Computed values

ilmenite TiFeO3 (space group R-3), +2% uniaxial strain along [0001] by SevenNet-0 (machine-learned potential) → strain energy 1.624 meV per atom, uniaxial stress (tension positive) 2.417 GPa
trigonal YScAlN₃ (space group P3m1, #156) by GGA-PBE → volume 12 A^3/atom
orthorhombic NaLaTi₂S₆ (space group Amm2, #38) by MACE-MPA-0 (machine-learned potential) → lowest zone-centre optic mode frequency (negative when imaginary) -57.35 cm-1
hexagonal yttrium monoaluminate (space group P6₃/mmc, #194) by AM05 → calculated bandgap 3.7 eV
tetragonal NaLiZnO₂ (space group I4mm, #107), under an applied pressure of 7.5 GPa by GGA-PBEsol → unit-cell edge length a 3.075 Å, c 11.91 Å, crystallographic density Dx 3.755 g cm⁻³, ⟨dNN⟩ 1.885 Å, average Li-site bond length (5 nearest neighbors) 2.184 Å
Mo3InSe3 (space group P63/m), -2% biaxial strain in the (0001) plane by GGA-PBEsol → volume 20 A^3/atom
rhombohedral aluminum(III) oxide (Al₂O₃) (space group R3m, #160) by HSE06@PBE → calculated bandgap 6.0 eV; vs observed: Al2O3 (phase not stated): band gap 9.0 eV (approximate)
cubic Pt₇Li (space group Fm-3m, #225) by r2SCAN+SOC → calculated bandgap 0.0 eV
rhombohedral ordered Mg₀.₂Cd₀.₈O (space group R3m, #160) by GGA-PBE → volume 16 A^3/atom
orthorhombic Mn₂Fe₅Pt (space group Amm2, #38) by PET-OMat-S (machine-learned potential) → lowest zone-centre optic mode frequency (negative when imaginary) 105.2 cm-1
rhombohedral RbNbN₂ (space group R-3m, #166) by r²SCAN → mh* (harmonic average over directions) 0.337 m₀
monoclinic strontium gallate (SrGa₂O₄) (space group Cc, #9) by MACE-MPA-0 (machine-learned potential) → Hill shear modulus 35.94 GPa, E_VRH 91.00 GPa, Hill-averaged Poisson ratio 0.266, vL (polycrystal) 4.971 km s⁻¹, polycrystalline transverse sound velocity 2.807 km s⁻¹, Debye temperature from elastic constants 375.8 K
monoclinic TaNbO₅ (space group Cm, #8), (001)-plane biaxial strain: -2.25% by PET-MAD-S 1.6 (machine-learned potential) → strain energy 9.275 meV per atom, mean in-plane stress (negative in compression) -3.645 GPa
rhombohedral PbB₂GeO₆ (space group R-3, #148) by MACE-MPA-0 (machine-learned potential) → volume 11 A^3/atom
rhombohedral InCo₃BiS₂ (space group R-3m, #166), (0001)-plane biaxial strain: -1.5% by GGA-PBEsol → magnetic moment 0.1 μ_B/atom
trigonal Ti₂PtSe₂Te₄ (space group P3m1, #156) by rev-vdW-DF2 → DOS near EF (about ±0.2 eV) 0.507 states/eV per atom
hexagonal ordered InGa₀.₅Al₀.₅S₃ (space group P-6m2, #187) by GGA-PBEsol → unit-cell edge length a 3.960 Å, c 15.27 Å, crystallographic density Dx 4.152 g cm⁻³, ⟨dNN⟩ 2.433 Å, shortest In–neighbor distance in the first coordination shell 2.650 Å, largest In–ligand distance in the first coordination shell 2.657 Å
orthorhombic aluminium antimonide (AlSb) (space group Pmmn, #59) by GGA-PBE → DOS near EF (about ±0.2 eV) 0.495 states/eV per atom, average Fermi velocity 7.269 10⁵ m/s
monoclinic ordered Sn₀.₅Ge₀.₂₅Si₀.₂₅O₂ (space group Pm, #6), (001)-plane biaxial strain: -1.5% by GGA-PBEsol → CBM effective mass 0.25 m₀
GeSb2Te4, sheet, +3% biaxial strain in its plane by HSE (remark: doubtful: the step to a band edge, which was taken from another method's bands, may not hold here) → EA 4.7 eV
rhombohedral NiMn (space group R-3m, #166) by GGA-PBE (remark: doubtful) → largest local spin magnetic moment μ_spin 0.838 Bohr magnetons
K2NiF4-type Sr₂ZrO₄, under an applied pressure of 4 GPa by GGA-PBE → volume 15 A^3/atom
trigonal Zr₁₀Sn₇ (space group P-31m, #162) by BLYP → DOS near EF (about ±0.4 eV) 0.673 states/eV per atom
tetragonal TiNbN₂ (space group P4/mmm, #123) by GGA-PBE (remark: doubtful: the k-mesh, or the interpolation on it, may be too coarse) → DOS near EF (about ±0.2 eV) 0.487 states/eV per atom, average Fermi velocity 7.363 10⁵ m/s